Calculated properties

Crystal & Space group & System & Functional & Remark & Result \\
\hline
the reaction HCOOH* → CHOH* + O* on Ru(0001) precovered with 1.9 (EtCp) per nm² & - & 1.59 nm² cell & rev-vdW-DF2 & this method missed its lab check on clean surfaces' barriers; an adsorbed state may be short-lived & E$_a$,rev (from separately adsorbed products) 1.21 eV \\
3C-SiC & F$\bar{4}$3m & vacant C site, 3C polytype, charge +1, spin 1/2, about Cs symmetry, nucleus: Si with 3 C at 1.86 to 1.90 Å, 3.22 Å from the atom with the most spin, mean of 2 alike & PBEsol on HSE06 geometries & not a gapped ground state in this method; the isotropic part lacks core polarization & ²⁹Si Fermi contact term -48.2 MHz; anisotropic HF interaction constant b for ²⁹Si (defined by A∥ = a + 2b) -6.52 MHz \\
2H-WS2 (P63/mmc) with Nb on 3.12% of the W sites (5.7×10²⁰ cm⁻³) & - & bulk layered crystal, periodic array of neutral dopants, at the undoped r2SCAN+rVV10 lattice, no spin-orbit coupling & HSE06 on r2SCAN+rVV10 geometries & not checked against measurements & Ω$_{cell}$ × rms hole–dopant matrix element M$_{kk}$′ for k and k′ 0.57 Å⁻¹ apart at 0.52 eV from the band edge 110 eV Å³ \\
Ge–Si oxidation by H$_2$O$_2$(aq) in SiGe modeled as the GeH$_2$(SiH$_3$)-SiH$_3$ cluster & - & microsolvated by 3 additional waters, etchant at 1 mol L⁻¹, alternative to the lowest-energy path found, oxidation in a single step & r2SCAN-D4/SMD//B3LYP-D4 & this method missed its lab check; ωB97M-V's barriers for Ge and SiGe are far above those from measured etch rates & activation free energy at 25 °C (largest rise from the reactants or any earlier minimum) 86.0 kJ mol⁻¹ \\
bare W(110) & - & reaction Mo(C6H6)2 → C12H11Mo* + H* (by C-H scission) at a full inhibitor layer of aniline (bound by aniline → C6H6N* + ½ H2; 2.0 per nm²), less one molecule per cell,, 1.48 nm² cell & optB88-vdW//r2SCAN+rVV10 & not checked against measurements; a structure isn't fully relaxed & E(adsorbed products) − E(separated reactants) -4.00 eV \\
OH-terminated amorphous SiO$_2$ (4.1 OH nm⁻²) & - & reaction O-H* + Ru(PhEt)(Et-chd) → O-Ru(PhEt)(Et-chd·H)* (Ru(PhEt)(Et-chd) = (1-ethyl-1,4-cyclohexadiene)(ethylbenzene)ruthenium) at a full inhibitor layer of (dimethylamino)trimethylsilane (bound by SiMe3(NMe2) + H* → SiC3H9* + C2H7N; 2.8 per nm²), 1.45 nm² supercell, gas pressure 10 Pa & transition-state theory on HSE06-D3(BJ)//r2SCAN+rVV10 & not checked against measurements; a higher saddle may lie on the way; a spectator ligand has slipped on or left its metal; an unconfirmed saddle; crowded by its periodic images; one patch of a glass that a learned potential made; the slab has a lower form; with estimated vibrations & activation energy of the reaction from the adsorbed state, from the local Arrhenius slope at 250 °C 3.87 eV; log10 k$_{fwd}$ (k$_{fwd}$ in s⁻¹, adsorbed reactant) at 250 °C -24.3; log10 of the forward turnover frequency in s⁻¹ at 250 °C, neglecting the reverse reaction -33.5 \\
TiAl & P4/mmm & O trapped at a vacancy of Al & r2SCAN+rVV10 on rescaled r2SCAN geometries & not checked against measurements; run without spin, though r2SCAN would give the crystal moments & log₁₀ c$_v$ for 50% O trapping at 100 °C (c$_v$ in vacancies per host atom) -20.9; log₁₀ c$_v$ for 50% O trapping at 400 °C (c$_v$ in vacancies per host atom) -12.0; log₁₀ c$_v$ for 50% O trapping at 800 °C (c$_v$ in vacancies per host atom) -7.9 \\
Y,Ce-codoped polar orthorhombic (Pca2_1) ZrO$_2$ with Y on 6.25% and Ce on 3.12% of the cation sites and compensating vacancies on 1.56% of the O sites & - & 0 GPa, Zr$_{29}$Y$_2$CeO$_{63}$ quasirandom supercell, single configuration & r2SCAN+rVV10 & not checked against measurements & calculated band gap E$_g$ (counting any defect levels) 2.05 eV \\
monoclinic ZrO$_2$ & - & substitutional S impurity at the O site, Wyckoff 4e, neighbour shell 3 × Zr + 1 × O, d$_{avg}$ = 2.21 Å & r²SCAN & - & minimum S–Zr interatomic distance in charge state -2 2.38 angstrom; off-center displacement of S (charge state -2) 1.13 angstrom \\
LuZn$_2$ & Imma & relaxed using the r2SCAN functional, a the shortest axis and c the longest & GGA-PBEsol & - & ρ₀λ product along a (constant mean free path approximation) 11.0 ×10⁻¹⁶ Ω m²; ρλ along the b axis at constant λ 12.6 ×10⁻¹⁶ Ω m²; (ρ₀λ)_c, constant mean free path 15.9 ×10⁻¹⁶ Ω m²; product of bulk resistivity and electron mean free path ρ$_{0λ}$ (constant λ, conductivity averaged over directions) 12.9 ×10⁻¹⁶ Ω m² \\
oxygen vacancy in 2:1:3 amorphous In-Ga-Zn oxide (In:Ga:Zn cation ratio) & - & sample #6 (162 atoms), Fermi level at the CBM, relative to ½O$_2$ & DD-PBE0 & a learned potential made the glass; not checked against measurements & E$_f$ + E$_m$ (lowest formation energy, long-range migration barrier), q = +2 3.66 eV \\
gaseous SiCl(NH2)2⁺ & - & singlet, cation of: diamidochlorosilicon & ωB97X-D3(BJ) & - & ZPVE 1.528 eV; lowest harmonic vibrational frequency 227 1/cm; highest vibrational frequency in the harmonic approximation 3672 1/cm \\
gaseous Rh(hfac)(CO) & - & name: carbonyl(hexafluoroacetylacetonato)rhodium & ωB97X-D3(BJ) & - & ZPVE 2.094 eV \\
gaseous TaCl2(OEt)⁺ & - & doublet, cation of: dichloro(ethoxo)tantalum & ωB97X-D3(BJ) & - & Hirshfeld charge on Ta 0.88 e; net charge on each Cl atom from Hirshfeld population analysis 0.00 e; net Hirshfeld charge on the ethoxide ligand 0.13 e; Hirshfeld spin density on Ta 0.98; Hirshfeld spin population on each Cl atom 0.01; Hirshfeld spin population of the ethoxide ligand 0.00 \\
dissociative electron attachment to gas-phase SnOI$_2$ yielding I⁻ and SnOI & - & - & CCSD(T)//ωB97X-D3(BJ) & not checked against measurements & thermodynamic threshold (T = 0 K) -1.02 eV \\
monoclinic P21/c ZrO$_2$ with 6.25% cation-site Ag doping and 4.69% of O sites vacant for charge compensation & - & 0 GPa, Zr$_{30}$Ag$_2$O$_{61}$ quasirandom supercell, single configuration & HSE & - & average low-frequency dielectric constant at constant strain 18.8; lowest principal clamped static permittivity ε^S 16.4; intermediate principal value of the clamped static dielectric tensor 19.7; largest principal static dielectric constant at fixed strain 20.4 \\
amorphous multicomponent oxide with In, Ga and Zn cations in a mole ratio of 4:2:3 & - & O atom (neighbours In at 2.12 Å (which has 6 O), In at 2.15 Å (4 O), In at 2.16 Å (5 O), In at 2.27 Å (6 O); 2.86 Å from the defect) at an O vacancy (charge +1; the missing O was bonded to 2 In and 1 Zn; nearest metals In at 2.0 Å, Zn at 2.1 Å, In at 2.2 Å, Ga at 3.5 Å and In at 3.5 Å) & HSE06 on r2SCAN geometries & a learned potential made the glass; it may ionize in a larger cell; this form is never the stable one in HSE06 & s-projected atomic spin population (PAW sphere) 0.007 electrons; p-projected spin density integrated over the atomic PAW sphere 0.033 electrons \\
amorphous Si$_2$N$_2$O surface model with NH$_2$, OH and NH groups at respective areal densities of 1.7, 3.4 and 3.4 nm⁻² & - & reaction N-H* + SiH4 → N-SiH3* + H2, 1.18 nm² supercell, gas pressure 10 Pa & transition-state theory on HSE06-D3(BJ)//r2SCAN+rVV10 & r2SCAN+rVV10 missed its lab check on sticking probabilities; its edge-sharing tetrahedra may be unusually reactive; one patch of a glass that a learned potential made; the slab has a lower form; with estimated vibrations & log10 k$_{fwd}$ (k$_{fwd}$ in s⁻¹, adsorbed reactant) at 250 °C -2.9 \\
WC & P-6m2 & Co migration by the vacancy mechanism, on W's site, paired with a vacancy of W & HSE06 on r2SCAN geometries & not checked against measurements; a hybrid on so coarse a k-mesh is unreliable in a metal; activation energies built on it missed their lab check & migration barrier within the (001) plane 3.36 eV \\
amorphous InGaZnO$_4$ with a low mass density of 5.24 g cm⁻³ & - & O atom (neighbours Ga at 1.94 Å (which has 5 O), Zn at 1.95 Å (4 O), In at 2.21 Å (5 O), In at 2.33 Å (4 O); 4.62 Å from the defect) at an O vacancy holding two H (charge +1; as one H on metal and a hydroxyl; the missing O was bonded to 1 In, 1 Ga and 1 Zn; nearest metals Ga at 1.7 Å, Zn at 2.0 Å, Zn at 2.9 Å, In at 3.0 Å and In at 3.6 Å) & HSE06 on r2SCAN geometries & not checked against measurements; a learned potential made the glass & one-third of the trace of the ¹⁷O hyperfine tensor -68.2 MHz; oxygen-17 principal hyperfine parameter A of smallest magnitude -58.7 MHz; principal ¹⁷O HFCC (middle in magnitude) -58.8 MHz; largest-magnitude ¹⁷O A-tensor principal component -87.1 MHz \\
CH3CH(CH3)NH2 adsorbed on Al-terminated θ-CuAl2(001) & - & - & RPBE//rev-vdW-DF2 & the same calculation in rev-vdW-DF2 missed its lab check & E$_{ad}$ (negative = bound) -0.53 eV; reaction energy to form it from the gases CH$_4$, NH$_3$ and H$_2$ 2.03 eV \\
c-Si & - & complex formed by a N substitutional and a Zn substitutional, charge state 0, total spin 1/2, point group approx. Cs & DD-PBE0 on HSE06 geometries & - & total spin population on the N atoms 0.01 electrons; total spin population on the Si atoms 0.89 electrons; total spin population on the Zn atoms 0.10 electrons \\
amorphous Si3N4 with 4.3 NH2 and 4.3 NH per nm² & - & reaction N-H* + Hf(OiPr)4 → N-Hf(OiPr)3* + iPrOH (Hf(OiPr)4 = tetraisopropoxohafnium) at a full inhibitor layer of acetic acid (bound by AcOH + NH2* → C2H3O2* + NH3; 4.3 per nm²), less one molecule per cell,, 1.16 nm² cell & optB88-vdW//r2SCAN+rVV10 & not checked against measurements; crowded by its periodic images; its edge-sharing tetrahedra may be unusually reactive; one patch of a glass that a learned potential made; the slab has a lower form & activation energy E$_a$ referenced to the adsorbed state 1.13 eV \\
free pair of neutral argon and barium atoms & - & collision treated classically, repulsive wall only, lowest state found, as a function of relative translational energy & scalar-relativistic CCSD(T) & not checked against measurements & elastic momentum-transfer cross section Q$_m$ at 100 eV 5.24 Å²; elastic momentum-transfer cross section Q$_m$ at 300 eV 3.02 Å²; elastic momentum-transfer cross section Q$_m$ at 1000 eV 1.45 Å²; elastic momentum-transfer cross section Q$_m$ at 3000 eV 0.705 Å² \\
bare (110)-oriented tantalum surface & - & ordered monolayer of the thiol C8H18S (R-SH → RS* + ½ H2, R = octyl) & BEEF-vdW on rev-vdW-DF2 geometries & this kind of calculation missed its lab check & grafting density giving the lowest per-molecule energy (of 3.72, 4.35 and 5.21) 3.72 molecules/nm² \\
near-interface V_Si in the Si(001)/SiO$_2$ system, interface model 3 & - & 0.6 Å into the Si from interface 2, at a site bonded to 2 O + 2 Si, Fermi level at the VBM of Si, against Si & HSE & one site in one model; includes a wider rearrangement of the stack; not converged with the cell's size; not checked against measurements & formation energy (q = +2) 3.26 eV; formation energy (q = +1) 2.18 eV; formation energy (q = 0) 2.35 eV; formation energy (q = -1) 4.18 eV; formation energy (q = -2) 5.23 eV \\
an isolated pair of neutral In and Cs atoms & - & lowest electronic state found & scalar-relativistic r2SCAN & - & energy spacing of the two most stable electronic configurations identified at an interatomic distance of 2.6 Å 0.88 eV; energy spacing of the two most stable electronic configurations identified at an interatomic distance of 2.8 Å 0.56 eV; energy spacing of the two most stable electronic configurations identified at an interatomic distance of 3 Å 0.28 eV \\
amorphous multicomponent oxide with In, Ga and Zn cations in a mole ratio of 10:1:1 & - & 6 Ga atoms, quenched structure 3, no defects & r²SCAN & not checked against measurements; a learned potential made the glass & atom-to-atom spread (1σ) of the initial-state Ga 1s shift 0.13 eV; minimum initial-state Ga 1s binding energy shift relative to the mean -0.13 eV; highest initial-state Ga 1s binding energy minus the mean for the same atoms 0.24 eV \\
OH-terminated amorphous Al$_2$O$_3$ (7.2 OH nm⁻²) & - & reaction O-H* + MoOCl4 → O-MoOCl3* + HCl, surface cell area 1.11 nm² & r2SCAN+rVV10 & not checked against measurements; one patch of a glass that a learned potential made; other bonds change too; the slab has a lower form & E(adsorbed products) − E(separated reactants) -1.69 eV; reaction energy to the fully separated products, referenced to the separated reactants -1.16 eV; desorption energy of the gaseous by-product 0.53 eV \\
Si$_{28}$B$_{24}$N$_{54}$C$_8$H$_{10}$ model of amorphous SiBCN with 8 at.% hydrogen & - & reaction Si-C + NH3 → Si-NH2 + H-C of one molecule with one Si-C bond, 1.93 Å bond selected for a low-energy activated complex, first shell of 3 N and 1 C for the attacked Si, 2 B and 2 Si for the leaving C, Si–C–neighbor angles 95°, 112°, 129° & r2SCAN on r2SCAN+rVV10 geometries & barely checked against measurements; the glass is a bond-switching model; this glass's gap and easiest reactions may be those of defects; probably about 0.2 eV too low, to judge by coupled cluster on molecules & reaction barrier measured from the free molecule and the empty glass 0.64 eV; activation energy relative to the molecule's lowest-energy state next to the bond 1.20 eV \\
amorphous In-Ga-Zn oxide (In:Ga:Zn = 2:1:1) & - & Ga atom (bonded to 4 O; 3.20 Å from the defect) at interstitial H (charge -1; as H on metal; nearest metals In at 1.8 Å, Ga at 2.6 Å, Zn at 2.7 Å, Zn at 2.7 Å and In at 2.7 Å) & r²SCAN & not checked against measurements; a learned potential made the glass; usually not the lowest form at this charge; includes a lasting rearrangement of the glass; without the cell's charged background, about 0.2 eV higher per unit of positive charge; with the core hole its sign may differ & initial-state contribution to the Ga 1s binding energy shift from the average over Ga atoms in the defect-free film 0.06 eV; Ga 1s binding energy shift in the initial-state approximation, relative to the same atom without the defect -0.01 eV \\
bare TiN(100) & - & ordered monolayer of the phosphonic acid C18H39O3P (R-PO(OH)2 → RPO3* + H2, R = octadecyl), 3.2 molecules per nm², 2 per cell & rev-vdW-DF2 & this kind of calculation missed its lab check; such tilts were far too large & mean chain tilt from the substrate normal 55 degrees \\